Calculated properties

tetragonal Ba4Sc3O10 in I4/mmm, La incorporated on the Ba sublattice (12-fold site), substitution level 1/8
functional: r2SCAN meta-GGA
unit cell dimension a: 4.157 angstrom
length of lattice vector c: 29.81 angstrom
⟨dNN⟩ (dopant site, 12-fold coordination): 2.862 angstrom
volume change per atom: -1.473 %

rhombohedral ordered Cd0.75Zn0.25S in R3m, Li incorporated on the Zn sublattice, substitution level 1/4
functional: r2SCAN meta-GGA
unit cell dimension a: 4.061 angstrom
length of lattice vector c: 40.17 angstrom
⟨dNN⟩ (dopant site, 4-fold coordination): 2.472 angstrom
volume change per atom: 0.112 %

rhombohedral Ca2Pd3Zn in R-3m
functional: r2SCAN meta-GGA
unit cell dimension a: 5.600 angstrom
length of lattice vector c: 12.35 angstrom

monoclinic Pd5Al2 in C2/c, Pt incorporated on the Pd sublattice (12-fold site), substitution level 1/20
functional: DFT (PBEsol)
unit cell dimension a: 8.219 angstrom
cell parameter along the b axis: 12.09 angstrom
length of lattice vector c: 5.464 angstrom
⟨dNN⟩ (dopant site, 12-fold coordination): 2.700 angstrom
volume change per atom: 0.196 %

triclinic AuSbS2 in P-1
functional: r2SCAN meta-GGA
unit cell dimension a: 5.844 angstrom
cell parameter along the b axis: 6.542 angstrom
length of lattice vector c: 6.619 angstrom
density: 5.750 g/cm3
average nearest-neighbour interatomic distance: 2.333 angstrom
minimum interatomic distance: 2.287 angstrom

rhombohedral bismuth telluride
functional: r2SCAN+D3(BJ)
unit cell dimension a: 4.393 angstrom
experimental value: a = 4.38, c = 30.45 Å (tetradymite, 298 K)

monoclinic ordered Ga0.5Al0.5As0.25Sb0.75 in Pm
functional: r2SCAN meta-GGA
unit cell dimension a: 8.550 angstrom
cell parameter along the b axis: 4.272 angstrom
length of lattice vector c: 12.05 angstrom

cubic Nb6MnRh in Pm-3
functional: r2SCAN meta-GGA
unit cell dimension a: 5.109 angstrom

tetragonal Co2ZrSi2 in I4/mmm, W incorporated on the Zr sublattice, substitution level 1/5
functional: r2SCAN meta-GGA
unit cell dimension a: 3.678 angstrom
length of lattice vector c: 9.628 angstrom
⟨dNN⟩ (dopant site, 16-fold coordination): 2.926 angstrom
volume change per atom: -1.957 %

CaMgYZn, (110) film, about 10 Å thick
functional: DFT (PBEsol)
unit cell dimension a: 5.068 angstrom
cell parameter along the b axis: 7.936 angstrom
average nearest-neighbour interatomic distance: 3.024 angstrom
thickness excluding van der Waals radii: 8.002 angstrom

211 MAX phase Ta2AlC, Sn incorporated on the Al sublattice, substitution level 1/8
functional: r2SCAN meta-GGA
unit cell dimension a: 3.089 angstrom
length of lattice vector c: 13.97 angstrom
⟨dNN⟩ (dopant site, 12-fold coordination): 2.993 angstrom
volume change per atom: 1.039 %

trigonal Rh5Co7 in P3m1
functional: r2SCAN meta-GGA
unit cell dimension a: 2.618 angstrom
length of lattice vector c: 24.86 angstrom

KV3Sb5 in P6/mmm, As substituting for Sb (3-fold site), 1 in 15
functional: r2SCAN meta-GGA
unit cell dimension a: 5.443 angstrom
length of lattice vector c: 9.175 angstrom
⟨dNN⟩ (dopant site, 3-fold coordination): 2.538 angstrom
volume change per atom: -0.949 %

tetragonal TiPd12Sn3 in P4/mmm
functional: r2SCAN meta-GGA
unit cell dimension a: 3.976 angstrom
length of lattice vector c: 15.89 angstrom

orthorhombic La4PtPd3 in Pmm2
functional: r2SCAN meta-GGA
unit cell dimension a: 3.979 angstrom
cell parameter along the b axis: 4.602 angstrom
length of lattice vector c: 11.15 angstrom

trigonal ordered Cd0.125Zn0.875Te in P3m1, In incorporated on the Zn sublattice (site 5 of 7), substitution level 1/21
functional: r2SCAN meta-GGA
unit cell dimension a: 4.371 angstrom
length of lattice vector c: 28.86 angstrom
⟨dNN⟩ (dopant site, 4-fold coordination): 2.949 angstrom
volume change per atom: 1.627 %

tetragonal TiTa2Fe3 in P4/mmm, Mn incorporated on the Fe sublattice (14-fold site), substitution level 1/12
functional: DFT (PBEsol)
unit cell dimension a: 2.989 angstrom
length of lattice vector c: 9.004 angstrom
⟨dNN⟩ (dopant site, 14-fold coordination): 2.753 angstrom
volume change per atom: -0.040 %

triclinic Mn2Pd6Sn in P-1, Ti incorporated on the Mn sublattice, substitution level 1/8
functional: DFT (PBEsol)
unit cell dimension a: 4.674 angstrom
cell parameter along the b axis: 4.855 angstrom
length of lattice vector c: 6.279 angstrom
⟨dNN⟩ (dopant site, 12-fold coordination): 2.749 angstrom
volume change per atom: 0.163 %

orthorhombic strontium yttrium oxide in Cmcm, Ca incorporated on the Sr sublattice, substitution level 1/4
functional: r2SCAN meta-GGA
unit cell dimension a: 3.350 angstrom
cell parameter along the b axis: 11.11 angstrom
length of lattice vector c: 11.04 angstrom
⟨dNN⟩ (dopant site, 6-fold coordination): 2.529 angstrom
volume change per atom: -1.230 %

orthorhombic AuB in Fmmm
functional: r2SCAN meta-GGA
unit cell dimension a: 5.941 angstrom
cell parameter along the b axis: 5.905 angstrom
length of lattice vector c: 6.570 angstrom
density: 11.98 g/cm3
average nearest-neighbour interatomic distance: 1.958 angstrom
avg. distance from Au to its 4 NNs: 2.244 angstrom

tetragonal IrRhCoAl3 in P4mm, Pt incorporated on the Ir sublattice, substitution level 1/4
functional: r2SCAN meta-GGA
unit cell dimension a: 2.944 angstrom
length of lattice vector c: 8.845 angstrom
⟨dNN⟩ (dopant site, 14-fold coordination): 2.762 angstrom
volume change per atom: 0.721 %

24R-SiC in R3m, Cu substituting for Si (site 5 of 8), 12.5% Cu
functional: r2SCAN meta-GGA
unit cell dimension a: 3.077 angstrom
length of lattice vector c: 61.12 angstrom
⟨dNN⟩ (dopant site, 4-fold coordination): 1.973 angstrom
volume change per atom: 1.024 %

tetragonal magnesium germanium phosphide in I-42d, Pd incorporated on the Mg sublattice, substitution level 1/8
functional: r2SCAN meta-GGA
unit cell dimension a: 5.791 angstrom
length of lattice vector c: 10.31 angstrom
⟨dNN⟩ (dopant site, 4-fold coordination): 2.372 angstrom
volume change per atom: -1.729 %

Ta3Mo8 in C2/m
functional: r2SCAN meta-GGA
unit cell dimension a: 13.16 angstrom
cell parameter along the b axis: 4.505 angstrom
length of lattice vector c: 6.952 angstrom

orthorhombic La2ScIr4Ga3 in C222, Ru incorporated on the Ir sublattice (site 3 of 3), substitution level 1/12
functional: r2SCAN meta-GGA
unit cell dimension a: 5.999 angstrom
cell parameter along the b axis: 6.006 angstrom
length of lattice vector c: 10.83 angstrom
⟨dNN⟩ (dopant site, 5-fold coordination): 2.595 angstrom
volume change per atom: -0.147 %

UCuSb in P63/mmc, Zr substituting for U, 1 in 12
functional: DFT (PBEsol)
unit cell dimension a: 4.851 angstrom
length of lattice vector c: 5.598 angstrom
⟨dNN⟩ (dopant site, 14-fold coordination): 3.063 angstrom
volume change per atom: -0.708 %

trigonal Pd2In3 in P-3m1, Y incorporated on the In sublattice (11-fold site), substitution level 1/18
functional: r2SCAN meta-GGA
unit cell dimension a: 4.563 angstrom
length of lattice vector c: 5.611 angstrom
⟨dNN⟩ (dopant site, 11-fold coordination): 3.072 angstrom
volume change per atom: 1.351 %

cubic GdNi7O12 in Im-3
functional: DFT (PBEsol)
unit cell dimension a: 7.105 angstrom

Cu8Zn4Sn4SeS15 in Cm
functional: HSE06 hybrid DFT
unit cell dimension a: 12.71 angstrom
cell parameter along the b axis: 15.35 angstrom
length of lattice vector c: 9.235 angstrom

rhombohedral molybdenum triboride in R-3m, P incorporated on the B sublattice, substitution level 1/24
functional: r2SCAN meta-GGA
unit cell dimension a: 5.253 angstrom
length of lattice vector c: 9.440 angstrom
⟨dNN⟩ (dopant site, 3-fold coordination): 1.883 angstrom
volume change per atom: 2.673 %

CaHgO2 in P63/mmc, La substituting for Ca, 1 in 8
functional: r2SCAN meta-GGA
unit cell dimension a: 3.607 angstrom
length of lattice vector c: 12.52 angstrom
⟨dNN⟩ (dopant site, 6-fold coordination): 2.412 angstrom
volume change per atom: 2.262 %

trigonal Ta3Nb4C2N5 in P3m1
functional: r2SCAN meta-GGA
unit cell dimension a: 2.975 angstrom
length of lattice vector c: 20.09 angstrom